With SOGGA, we obtain for Sr2MnNbO6 [Fm-3m] (started as I4/mmm) a N(E) within ~0.2 eV of EF of 0.201 states/eV per atom, a spin polarisation near the Fermi level of -92.56 %, a largest single-site spin moment (m_max) of 1.957 μB and a relative total energy (Fm-3m phase taken as zero) of 0.00 meV/atom.

Calculations on HfPdNiAl [No. 187] with LDA yield a N(E) within ~0.2 eV of EF of 0.601 states/eV per atom.

Calculations on Mn2CoGe [No. 123] (biaxial ε∥ = +1.5%, (001) plane) with PBEsol yield a N(E) within ~0.2 eV of EF of 0.823 states/eV per atom, a mean magnitude of the group velocity on the Fermi surface of 2.215 10⁵ m/s, a spin polarisation near the Fermi level of -25.86 %, a largest single-site spin moment (m_max) of 2.232 μB, a μ_orb of the most magnetic element of 0.020 μB and a strain energy of 4.342 meV/atom.

Calculations on Ti2WMoC4 [No. 12] with r2SCAN+D3(BJ) yield a N(E) within ~0.2 eV of EF of 0.308 states/eV per atom.

Calculations on AgAlSe2 [No. 140] with PBEsol yield a N(E) within ~0.2 eV of EF of 0.023 states/eV per atom.

With r2SCAN, we obtain for TaRhCoPt [No. 47] (-0.5% [001] uniaxial strain) a N(E) within ~0.2 eV of EF of 0.295 states/eV per atom, a mean magnitude of the group velocity on the Fermi surface of 3.899 10⁵ m/s, a spin polarisation near the Fermi level of -64.15 %, a largest single-site spin moment (m_max) of 1.212 μB, a strain energy of 0.328 meV/atom and a uniaxial stress (tension positive) of -1.459 GPa.

Calculations on Ge3SSe3Te2 [No. 156] with HSE06+D3(BJ) yield a N(E) within ~0.2 eV of EF of 0.336 states/eV per atom.

With optPBE-vdW, we obtain for RuCo2PdNi4 [P-4m2] a N(E) within ~0.2 eV of EF of 1.515 states/eV per atom, a spin polarisation near the Fermi level of -25.92 % and a largest single-site spin moment (m_max) of 1.363 μB.

Calculations on Ru2CoPt4Cu [No. 123] (-1.5% (001) biaxial strain, out-of-plane dimension fixed) with r2SCAN yield a N(E) within ~0.2 eV of EF of 0.879 states/eV per atom, a spin polarisation near the Fermi level of -20.19 % and a largest single-site spin moment (m_max) of 2.240 μB.

Calculations on FeRh4AuGa2 [No. 123] (biaxial ε∥ = -3%, (001) plane) with HSE06 yield a N(E) within ~0.2 eV of EF of 0.400 states/eV per atom, a spin polarisation near the Fermi level of -9.92 % and a largest single-site spin moment (m_max) of 3.613 μB.

Calculations on bcc Sn [Im-3m] with MS0 yield a N(E) within ~0.2 eV of EF of 0.540 states/eV per atom, a mean magnitude of the group velocity on the Fermi surface of 15.90 10⁵ m/s and an energy relative to the diamond cubic phase of 58.52 meV/atom.

Calculations on Ni2CuSn [No. 38] with SCAN yield a N(E) within ~0.2 eV of EF of 0.605 states/eV per atom.

Calculations on In3Pt2Ga4 [C2/m] (on the lattice of Mg3Pt2Ga4) with OFR2 yield a N(E) within ~0.2 eV of EF of 0.414 states/eV per atom.

With rVV10, we obtain for BaCuTe2 [No. 129] a N(E) within ~0.2 eV of EF of 0.239 states/eV per atom.

Calculations on BaCa2Zn2MgCd [No. 160] with SG4 yield a N(E) within ~0.2 eV of EF of 0.870 states/eV per atom.

With SG4, we obtain for Sc2SnN [No. 194] a N(E) within ~0.2 eV of EF of 0.313 states/eV per atom.

Calculations on YbAu2 [No. 227] with r2SCAN-L yield a N(E) within ~0.2 eV of EF of 0.587 states/eV per atom.

Calculations on Re5Si [No. 65] with WC yield a N(E) within ~0.2 eV of EF of 1.018 states/eV per atom.

With MVS, we obtain for GdRu2GeSi [No. 107] a N(E) within ~0.2 eV of EF of 0.493 states/eV per atom, a spin polarisation near the Fermi level of -6.35 % and a largest single-site spin moment (m_max) of 6.820 μB.

Calculations on MgHgSe2 [No. 12] with BLYP yield a N(E) within ~0.2 eV of EF of 0.312 states/eV per atom.

Calculations on WP [P63/mmc] with MS1 yield a N(E) within ~0.2 eV of EF of 0.913 states/eV per atom, a mean magnitude of the group velocity on the Fermi surface of 4.242 10⁵ m/s and a relative total energy (Pnma phase taken as zero) of 750.4 meV/atom.

With PBEsol, we obtain for TaCo2 [No. 227] (remark: doubtful) a N(E) within ~0.2 eV of EF of 1.399 states/eV per atom.

With PBEsol, we obtain for Pd3Cu3Au2 [No. 65] a N(E) within ~0.2 eV of EF of 0.463 states/eV per atom.

Calculations on Cr2BiTe6 [No. 162] with PBEsol yield a N(E) within ~0.2 eV of EF of 0.539 states/eV per atom, a spin polarisation near the Fermi level of -4.22 % and a largest single-site spin moment (m_max) of 2.622 μB.